Compound & Symmetry & System & Theory & Remark & Result \\
\hline
orthorhombic YScGe$_{2}$ & Pmc2$_{1}$, No. 26 & - & r2SCAN+SOC & - & DOS near E$_{F}$ (about ±0.2 eV) 0.437 states/eV per atom \\
orthorhombic VNi$_{5}$ & Cmmm, No. 65 & (100) face, 7.0 Å thick layer & r2SCAN+rVV10 & - & DOS near E$_{F}$ (about ±0.2 eV) 1.106 states/eV per atom \\
orthorhombic Zr$_{2}$Sn & Pnma, No. 62 & (001) face, 18.2 Å thick layer & PBEsol & - & DOS near E$_{F}$ (about ±0.2 eV) 0.957 states/eV per atom \\
Yb3Co & Pnma & (100) surface, 3.6 Å film & r2SCAN & doubtful & DOS near E$_{F}$ (about ±0.2 eV) 4.117 states/eV per atom; spin polarisation in the vicinity of the Fermi level -60.99 % \\
MnSi2 & I4/mmm & (001) surface, 3.7 Å film & BLYP+SOC & - & DOS near E$_{F}$ (about ±0.2 eV) 0.809 states/eV per atom; largest local spin magnetic moment μ$_{spin}$ 2.452 Bohr magnetons; magnitude of the largest atomic orbital magnetic moment 0.014 Bohr magnetons \\
orthorhombic BaPtNiAl$_{5}$ & Imm2, No. 44 & - & mBEEF & - & DOS near E$_{F}$ (about ±0.2 eV) 0.306 states/eV per atom \\
tetragonal LaPdCuSn$_{2}$ & P4/nmm, No. 129 & (100) face, 9.0 Å thick layer & HSE06 & - & DOS near E$_{F}$ (about ±0.2 eV) 0.506 states/eV per atom \\
RuIrCu & - & (101)-cut slab, ~10 Å thick & v2-sregTM & - & DOS near E$_{F}$ (about ±0.2 eV) 0.979 states/eV per atom \\
tetragonal YOs$_{2}$Si$_{2}$ & I4/mmm, No. 139 & (100) face, 6.2 Å thick layer & LDA & - & DOS near E$_{F}$ (about ±0.2 eV) 0.787 states/eV per atom \\
tetragonal MgAu$_{2}$Bi & P4/mmm, No. 123 & (110) face, 12.1 Å thick layer & BEEF-vdW & doubtful & DOS near E$_{F}$ (about ±0.2 eV) 0.323 states/eV per atom \\
cubic Ag (metallic silver) & Fm$\bar{3}$m, No. 225 & - & PBEsol & - & DOS near E$_{F}$ (about ±0.2 eV) 0.264 states/eV per atom; mean Fermi velocity ⟨v$_{F}$⟩ 14.12 10⁵ m/s \\
Hf3ZrC4 & P4/mmm & - & r2SCAN-L & - & DOS near E$_{F}$ (about ±0.2 eV) 0.130 states/eV per atom \\
monoclinic V$_{4}$Cr$_{3}$ & Cm, No. 8 & (010) face, 4.3 Å thick layer & PBEsol & - & DOS near E$_{F}$ (about ±0.2 eV) 1.294 states/eV per atom \\
tetragonal Co$_{5}$InAl$_{4}$ & P4/mmm, No. 123 & - & PBEsol & - & DOS near E$_{F}$ (about ±0.2 eV) 0.440 states/eV per atom; Voigt–Reuss–Hill shear modulus 111.1 GPa; E$_{VRH}$ 277.2 GPa; C11 311.6 GPa; C12 110.1 GPa; C13 132.2 GPa \\
tetragonal Sc$_{3}$Co$_{2}$Zn & P4/mmm, No. 123 & - & PBEsol & - & DOS near E$_{F}$ (about ±0.2 eV) 0.580 states/eV per atom; Voigt–Reuss–Hill shear modulus 51.81 GPa; E$_{VRH}$ 134.2 GPa; C11 183.6 GPa; C12 73.87 GPa; C13 78.98 GPa \\
HfW2TiO8 & Immm & (001) surface, 6.9 Å film & BEEF-vdW & - & DOS near E$_{F}$ (about ±0.2 eV) 0.369 states/eV per atom \\